DFT results

MgS (P42/mnm)
functional: hybrid DFT (HSE06)
calculated density: 1.980 g/cc
mean nearest-neighbor separation: 2.431 Å
lattice parameter a: 6.829 Å
c-axis lattice parameter: 4.054 Å
average distance d_avg from S to the 4 nearest atoms: 2.449 Å
experiment: MgS (cubic, Fm-3m): density 2.68 g/cm³ (theoretical density)

W4Pt4AgAu3 (I4mm)
functional: DFT (r2SCAN)
calculated density: 18.93 g/cc
mean nearest-neighbor separation: 2.738 Å
lattice parameter a: 3.953 Å
c-axis lattice parameter: 24.86 Å
average distance d_avg from Ag to the 12 nearest atoms: 2.895 Å
average distance d_avg from Au to the 12 nearest atoms: 2.898 Å

Nb6IrAu (Pm-3)
functional: DFT (r2SCAN)
calculated density: 11.31 g/cc
mean nearest-neighbor separation: 2.629 Å
lattice parameter a: 5.180 Å
average distance d_avg from Nb to the 14 nearest atoms: 3.010 Å

hexagonal dinickel silicide (P-62m)
functional: DFT (r2SCAN)
calculated density: 7.538 g/cc
mean nearest-neighbor separation: 2.327 Å
lattice parameter a: 6.403 Å
c-axis lattice parameter: 2.708 Å
average distance d_avg from Ni to the 4 nearest atoms: 2.356 Å
experiment: Ni2Si (Pnma): density 7.405 g/cm³ (X-ray)

tetragonal Ni5SiSe2 (I4/mmm)
functional: r2SCAN+rVV10
calculated density: 7.147 g/cc
mean nearest-neighbor separation: 2.348 Å
average distance d_avg from Si to the 12 nearest atoms: 2.456 Å

cubic Mn4Ru4Rh4SiGe3 (P-43m)
functional: DFT (PBEsol)
calculated density: 10.16 g/cc
mean nearest-neighbor separation: 2.555 Å
lattice parameter a: 5.939 Å
average distance d_avg from Ge to the 8 nearest atoms: 2.582 Å
average distance d_avg from Si to the 8 nearest atoms: 2.541 Å

orthorhombic MgCdHf2Bi2 (Cmcm)
functional: DFT (r2SCAN)
calculated density: 10.31 g/cc
mean nearest-neighbor separation: 3.046 Å
c-axis lattice parameter: 6.269 Å
average distance d_avg from Mg to the 9 nearest atoms: 3.134 Å
average distance d_avg from Cd to the 9 nearest atoms: 3.108 Å

BaSrCu2O8 (P1)
functional: hybrid DFT (HSE06)
calculated density: 4.769 g/cc
mean nearest-neighbor separation: 1.749 Å
lattice parameter a: 4.625 Å
lattice parameter b: 5.880 Å
c-axis lattice parameter: 6.300 Å
average distance d_avg from Ba to the 6 nearest atoms: 2.687 Å